DFT results

At the SevenNet-0 (machine-learned potential) level, a Ga-for-In substitution (GaIn) (next to 3 Pd, 2 Pt and 6 Ti) in hexagonal In<sub>2</sub>PdPtTi<sub>2</sub> (P-6m2) (1-in-12 replacement) shows a substitution energy of -0.64 eV.
According to DFT-PBEsol, monoclinic TiZr<sub>2</sub>HfN<sub>4</sub> (C2/m) (remark: without LO-TO splitting) has a highest zone-center phonon of 574 cm⁻¹.
At the WC level, a neutral N vacancy (site 1 of 8) in HfTa2Nb5N8 (P1) (32-atom cell, from the pure elements) (remark: doubtful: it includes the strain energy of another functional's geometry) shows a formation energy of 3.62 eV.
At the r²SCAN+D3(BJ) level, a Br-for-Se substitution (BrSe) (next to 2 Bi and 1 Sb) in triclinic BiSbSe<sub>2</sub>Te (P-1) (1-in-12 replacement) shows a lattice constant a of 4.243 Å, a lattice constant b of 7.279 Å, a lattice constant c of 10.17 Å, a mean distance from the doped site to its 3 nearest neighbours of 3.050 Å and a change in volume per atom of 1.333 %.
According to PET-OMat-S (machine-learned potential), the rhombohedral IrLaAs<sub>2</sub>(11-20) surface (R-3m) (film thickness 6.1 Å) has a surface energy of 0.98 J/m².
At the DFT (r2SCAN) level, a neutral O vacancy (VO) in rhombohedral NbNaO<sub>3</sub> (R3c) (40-atom supercell) shows a mean outward shift of the defect site's first shell of neighbours of 0.102 Å.
At the hybrid DFT (HSE06) level, a neutral Rh vacancy in LiRhGa2 (Fm-3m) (64-atom cell) shows a density of states within about 0.4 eV of the Fermi level of 0.277 states/eV per atom.
At the DFT (LDA) level, hexagonal MoSeTe (P6<sub>3</sub>mc) shows a theoretical band gap of 0.63 eV.
At the DFT-PBEsol level, Zr4N5 (I4/m) shows a lowest optical phonon at the zone centre (negative if imaginary) of 108.8 cm⁻¹.
At the DFT (r2SCAN) level, tetragonal MoTiN (I4<sub>1</sub>md) shows a volume of 12.0 Å³ per atom.
According to DFT-PBEsol, neutral Li at an interstitial site (Li<sub>i</sub>) in monoclinic Zr<sub>3</sub>Ba<sub>2</sub>O<sub>8</sub> (C2/m) (26-atom supercell) (remark: doubtful) has a net spin moment of the cell of 0.000 μB and a largest spin moment on one atom of 0.000 μB.
At the DFT (r2SCAN) level, a Bi-for-Se substitution (BiSe) (site 2 of 3) in triclinic Ba<sub>2</sub>Se<sub>3</sub>S (P1) (1-in-18 replacement) shows a mean distance from the doped site to its 2 nearest neighbours of 2.635 Å.
At the r²SCAN+SOC level, a Zr-for-La substitution (ZrLa) in TiNiSi-type SnPdLa (1-in-8 replacement) shows a density of states within about 0.4 eV of the Fermi level of 0.608 states/eV per atom.
According to DFT (r2SCAN), rhombohedral Zr<sub>2</sub>C (R-3m) has a volume of 17.3 Å³ per atom.
According to DFT-PBEsol, a Sb-for-Se substitution (SbSe) in tetragonal NiAg<sub>2</sub>Ba<sub>2</sub>O<sub>2</sub>Se<sub>2</sub> (I4/mmm) (1-in-8 replacement) has a substitution energy of 1.67 eV.
At the PBEsol+D3(BJ) level, the (10-10) surface of In2PSb (P-3m1) (3.4 Å film) shows a theoretical band gap of 0.00 eV.